Rh3Tl2S2 (space group R-3m); r2SCAN; volume 18.8 Å³ per atom
Gd1 Ir2 Si2 (space group I4/mmm, #139); r2SCAN; volume 16.6 Å³ per atom